| Compound | Space group | Case | Theory | N(E) within ~0.2 eV of EF [states/eV per atom] |
|---|---|---|---|---|
| orthorhombic BeZn₂ | #38 | - | DFT (PBEsol) | 0.195 |
| monoclinic TaSnSe₄ | #10 | fixed TaSnS₄ cell | r2SCAN+rVV10 | 0.322 |